Calculated properties

free-standing HfO2 slab (parent phase: monoclinic P21/c, orientation: (001), cation layers: 2), pristine surface / one-shot HSE06 on r2SCAN+rVV10 orbitals and geometries (remark: this method missed its lab check; it may have no barrier to the lower form; only metastable; the k-mesh can miss a band edge) / ionisation energy I from bulk Ev at the face with higher E_vac: 8.17 eV / bulk-referenced ionization potential on the side with the lower vacuum level: 8.15 eV
a free-standing (101) film of 10 cation layers cut from tetragonal (P42/nmc) Hf0.5Zr0.5O2, indexed on a 3.6 × 3.6 × 5.2 Å cell, Hf and Zr in alternate planes, bare / r2SCAN+rVV10 (remark: the same calculation in HSE06 missed its lab check; the k-mesh can miss a band edge) / mean bulk-based ionization potential (IP) of the top and bottom surfaces: 7.60 eV
vacuum-separated ZrO2 (112) slab containing 3 cation planes and constructed from the tetragonal structure (space group P42/nmc), orientation given in the axes of a 3.6 × 3.6 × 5.2 Å cell, both faces clean, constrained to its original symmetry / r2SCAN+rVV10 (remark: not checked against measurements; keeps its phase only while its symmetry is held; the k-mesh can miss a band edge) / energy from the valence band maximum to the vacuum level (average of both surfaces): 5.93 eV / average electron affinity (EA) of the top and bottom surfaces: 2.16 eV / calculated bandgap (counting any surface states): 3.77 eV